Calculated properties

At the HSE06 hybrid DFT level, Al on Si's site next to B on Si's site in Si2N2O (Cmc21) (charge +1, spin 3/2, about C1 symmetry, nucleus: N with 2 Si at 1.77 Å and 1 Al at 1.90 Å, 2.99 Å from the atom with the most spin) shows a local p-channel spin population (PAW-sphere projection) of 0.492 electrons.
At the LAK on r2SCAN geometries level, an O atom (bonded to 3 Ga; 2.81 Å from the defect) at an O vacancy holding two H (charge +2; as one H on metal and a hydroxyl; the missing O was bonded to 2 In and 2 Ga; nearest metals Ga at 1.8 Å, Ga at 1.9 Å, In at 2.7 Å, In at 3.2 Å and Ga at 3.5 Å) in non-crystalline In-Ga oxide of metal composition In:Ga = 2:1 (remark: such values missed their lab check; a learned potential made the glass; includes a lasting rearrangement of the glass) shows a ¹⁷O NMR quadrupolar coupling parameter C_Q of 6.66 MHz.
At the DD-RSH-CAM level, Bi at the Al position in ordered AlSb<sub>0.125</sub>As<sub>0.875</sub> (F-43m, no. 216) (ordered-alloy host, Wyckoff position 16e, coordinated by 4 As atoms (mean bond length 2.48 Å)) (remark: spin-orbit coupling matters here, and is left out) shows a charge-state transition level (+/0) referenced to the VBM of 0.81 eV and a charge-state transition level (+/0) under the CBM of 0.97 eV.
At the PBEsol on HSE06 geometries level, an O vacancy (charge 0; 5.9 Å into the orthorhombic Hf0.5Zr0.5O2 from the interface; nearest its centre are Zr at 2.0 Å, Zr at 2.1 Å and Hf at 2.1 Å) in a stack of o-Hf0.5Zr0.5O2(100) on a-SiO2 (remark: atoms' shifts narrowly missed their lab check; one small model of the interface; the alloy is an ordered stand-in) shows a defect-induced initial-state Zr 3d core-level shift for one atom 2.0 Å from the defect center of 0.07 eV, a defect-induced initial-state Zr 3d core-level shift for one atom 2.1 Å from the defect center of -0.25 eV, a defect-induced initial-state Hf 4f core-level shift for one atom 2.1 Å from the defect center of -0.10 eV, a defect-induced initial-state O 1s core-level shift for one atom 2.4 Å from the defect center of 0.14 eV, a defect-induced initial-state O 1s core-level shift for one atom 2.6 Å from the defect center of 0.15 eV and a defect-induced initial-state O 1s core-level shift for one atom 2.7 Å from the defect center of 0.16 eV.
According to DFT (PBEsol), yttrium-doped AlN, rocksalt phase, doping level 25% of cation sites (fully relaxed, single Al36Y12N48 SQS) (remark: the same calculation in r2SCAN+rVV10 missed its lab check) has a ΔE vs. wurtzite (B4) of 166.2 meV per formula unit.
According to ωB97M-V//ωB97X-D3(BJ), the gas-phase oxidative addition CuI + CH4 → CuH(CH3)I has an Eckart tunnelling factor for the highest-energy transition state of the triplet pathway at 100 °C of 3.8, an Eckart tunnelling factor for the highest-energy transition state of the triplet pathway at 200 °C of 2.1, an Eckart tunnelling factor for the highest-energy transition state of the triplet pathway at 300 °C of 1.6 and an Eckart tunnelling factor for the highest-energy transition state of the triplet pathway at 400 °C of 1.4.
According to r2SCAN+rVV10//rev-vdW-DF2, the reaction Si(CH3)3(OC(CH3)(CHC(CH3)(O)))* → acac* + Si(CH3)3* on Pt(111) (acac: acetylacetonate) (remark: the same calculation in rev-vdW-DF2 missed its lab check) has an activation energy (E_a) relative to the adsorbed reactant state of 1.22 eV and a transition-state energy referenced to the vapour-phase reactant of -1.10 eV.
According to r2SCAN+rVV10, a Si atom (bonded to 3 N and C) of intact adsorbed SiMe(NMe2)3 on pristine Cu(111) (areal coverage of 1.14 per square nanometer) has a shortest Si–N bond length of 1.73 Å, a largest bond length d(Si–N) of 1.78 Å, a bond distance R(Si–C) of 1.85 Å and a vertical position with respect to the top non-H surface atom prior to adsorption of 3.3 Å.
At the r2SCAN on HSE06 geometries level, C(O) in cassiterite (tin dioxide) (charge +3, spin 1/2, about C1 symmetry, nucleus: O with 3 Sn at 2.04 to 2.06 Å, 2.67 Å from the atom with the most spin) (remark: this charge is never the stable one; a lower, rearranged state exists) shows a ¹⁷O C_Q of 6.46 MHz and a spin density integrated over the atom's Voronoi cell of 0.053 electrons.
According to r2SCAN meta-GGA, Sb(Ni) in nickel disilicide (NiSi2) (Fm-3m) has a Bader charge on Sb of 0.01 e, a Sb magnetic moment of 0 Bohr magnetons, a V_rel of 28.8 Å3 and a d_min(Sb-Si) of 2.63 Å.
According to r2SCAN meta-GGA, one additional O atom incorporated in an amorphous Ru50Ti50 matrix (one structural model, energetically preferred site, distances to Ti: 1.94, 1.95, 1.97, 1.98 Å) (remark: a learned potential made the glass) has an O Bader charge of -1.33 e, an approximate V̄_O per atom of 6.2 Å3 and a maximum host-atom displacement d_max (found for titanium) of 0.26 Å.
At the HSE06 ΔSCF level, an O atom (bonded to 3 Si at 1.77 to 1.88 Å; 2.2 Å from the defect's centre; 2.6 Å into the amorphous SiO2 from the interface) at an O vacancy (charge +2; 4.6 Å into the amorphous SiO2 from the interface) in a stack of layer of (001)-oriented m-HfO2 with an amorphous SiO2 underlayer (remark: atoms' shifts narrowly missed their lab check; one small model of the interface) shows an O 1s binding energy shift with respect to the same atom without the defect of 3.17 eV.
According to r2SCAN+rVV10//rev-vdW-DF2, the HCOOH* → COOH* + H* step on the (0001) facet of Ru precovered with 1.3 COD per nm² (1.59 nm² cell, cod: 1,5-cyclooctadiene) (remark: the same calculation in rev-vdW-DF2 missed its lab check on clean surfaces' barriers; any barrier to entering the layer is left out) has a transition-state energy referenced to the vapour-phase reactant of -0.79 eV.
At the HSE06 hybrid DFT level, a nearest-neighbor Ca(Ga)–Sc(Ga) pair in hexagonal gallium nitride (charge +1, spin 1, about Cs symmetry, nucleus: Sc with 4 N at 2.02 to 2.08 Å, part of the defect, 4.84 Å from the atom with the most spin) shows a spin density integrated over the atom's Voronoi cell of 0.000 electrons.
At the PBEsol (partly with r2SCAN force constants) + T-matrix and Boltzmann transport level, As(i) in wurtzite beryllium oxide (charge state +3, free-carrier scattering neglected, directionally averaged) (remark: the same calculation in r2SCAN missed its lab check on dopants that give free carriers; the defect's scattering is probably a little low) shows a κ_ph (T = 300 K, n_def = 1 × 10¹⁷ cm⁻³) of 369 W m⁻¹ K⁻¹, a κ_L at 300 K with 1 × 10¹⁸ defects/cm³ of 355 W m⁻¹ K⁻¹, a lattice thermal conductivity at 300 K for a defect concentration of 1 × 10¹⁹ cm⁻³ of 266 W m⁻¹ K⁻¹, a κ_latt(300 K) at a defect concentration of 1×10²⁰ cm⁻³ of 96.9 W m⁻¹ K⁻¹ and a κ_L at 300 K with 1 × 10²¹ defects/cm³ of 25.2 W m⁻¹ K⁻¹.
At the r2SCAN meta-GGA level, an O atom (bonded to 1 In and 2 Ga; to 2 In and 2 Ga without the defect; 3.19 Å from the defect) at an O vacancy (charge +2; the missing O was bonded to 3 In; nearest metals In at 2.2 Å, In at 2.4 Å, In at 2.7 Å, Ga at 2.8 Å and Zn at 3.3 Å) in amorphous In-Ga-Zn-O (In:Ga:Zn = 2:3:1) (remark: not checked against measurements; a learned potential made the glass; without the cell's charged background, about 0.2 eV higher per unit of positive charge; with the core hole its sign may differ) shows an O 1s binding energy shift without final-state effects, relative to the O average in the defect-free film of 0.25 eV and an O 1s binding energy shift in the initial-state approximation, relative to the same atom without the defect of -0.34 eV.
At the r2SCAN ΔSCF on r2SCAN+rVV10 geometries level, a surface Mg atom (bonded to 5 O; 2.2 Å below the adsorbate-free surface's top heavy atom) beside intact adsorbed SiHCl3 on clean MgO(100) surface (areal coverage of 0.71 per square nanometer) (remark: its lab check passed, but had no case like this; its calibration, in a metal, may not carry over; a bond of the surface opens) shows a Mg 2p3/2 binding energy (referenced to the vacuum level of the adsorbate-free surface, calibrated to one measured line) of 53.62 eV.
At the rev-vdW-DF2 level, the reaction ZrCp2Cl2* + H* → ZrCp2Cl* + HCl* on Si-terminated ZrSi2(021) (axes c < a < b) (remark: a lower path, on which other bonds change too, may exist; the barrier may be far too high, as the path may not begin at the reactant's lowest pose) shows a Zr–Cl distance in the transition state, breaking bond of 3.41 Å, a d_TS(Cl-H), forming bond of 1.47 Å, a magnitude of the imaginary vibrational wavenumber at the saddle point, slab kept rigid of 108 cm-1, a net Bader charge of the adsorbate at the transition state of 0.10 e and a ZPE correction to E_a,fwd of -0.09 eV.
At the harmonic transition-state theory on RPBE//rev-vdW-DF2 level, dissociation of adsorbed RuCl4 into RuCl3* and Cl* on Al-terminated RuAl(100) bearing 4.7 C2H5 per nm² (surface cell area 1.07 nm²) (remark: the layer rearranges into a higher form than its reference, and a lower one may exist; the barrier may be too high, as the path starts above the reactants' lowest state; may be too fast, as any rise to the separated fragments isn't counted) shows a log10 of the rate constant of the forward reaction in s⁻¹ at 200 °C of 11.4, a log10 of the rate constant of the forward reaction in s⁻¹ at 300 °C of 11.8 and a log10 of the rate constant of the forward reaction in s⁻¹ at 400 °C of 12.0.
According to r2SCAN meta-GGA, a nearest-neighbor Hf(Y)–V(O) pair in C-type yttrium oxide (lowest-energy configuration for each charge state) (remark: the supercell may bias an open shell's anisotropy; not checked against measurements) has a minimum dE_f/dε over defect orientations for biaxial tensile strain in the (001) plane, charge state 0 of 37 meV/%, a largest (most positive or least negative) strain derivative of the formation energy among defect orientations, (001) biaxial tension, q = 0 of 52 meV/%, a minimum ∂E_form/∂ε over orientations, uniaxial tension along [110] with lateral relaxation, charge state 0 of -7 meV/% and a strain derivative of the defect formation energy for uniaxial stress along [110] (tensile strain positive), charge state 0, maximum over defect orientations of 44 meV/%.
According to ωB97M-V/SMD//B3LYP-D4, the first reaction intermediate in the hydrolytic scission of the Si–O linkage of Si(OH)2F–OSiH3 (modelling SiO2) by H2O in water (2 further explicit waters, in pure water, associative path; at this point: adduct) has a WBI(Si–O_leaving) of 0.68, a partial charge on the central Si from IAO population analysis of 1.93 e and an IAO charge on the leaving O of -1.03 e.
At the harmonic transition-state theory on r2SCAN+rVV10//rev-vdW-DF2 level, Rh(acac)(CO)2_ad → Rh(CH3C(O)CHC(CH2)O)(CO)2_ad + H_ad on rhodium (211) bearing 11.2 preadsorbed B per nm² (1.78 nm² cell, acac: acetylacetonate) (remark: the same calculation in rev-vdW-DF2 missed its lab check on clean surfaces' barriers; the surface itself rearranges; the slab's lower magnetic state isn't used; may be too fast, as any rise to the separated fragments isn't counted) shows a log10 of the rate constant of the forward reaction in s⁻¹ at 200 °C of 9.0, a log10 of the rate constant of the forward reaction in s⁻¹ at 300 °C of 9.5 and a log10 of the rate constant of the forward reaction in s⁻¹ at 400 °C of 9.9.
At the HISS level, near-interfacial oxygen vacancy in the GeO2/Ge(001) system (0.6 Å into the amorphous GeO2 from interface 1, total charge 0, reaction: among the atoms of Ge-Ge + NH3, a step that breaks N-H and forms Ge-H) (remark: one path at one site in one model; an end point may not be fully relaxed; the path dips below its start; not checked against measurements) shows an initial-state energy relative to the isolated neutral site and gas-phase NH3 of -0.32 eV.
At the TASK on r2SCAN geometries level, hexagonal SiC (4H, P6₃mc) with 1.3×10²¹ O atoms/cm³ occupying 2.78% of the Si positions (periodic array of neutral dopants, hexagonal site beside 4 C, at the undoped r2SCAN lattice, site symmetry m, no SOC) (remark: not checked against measurements) shows a calculated bandgap of the undoped material of 2.955 eV.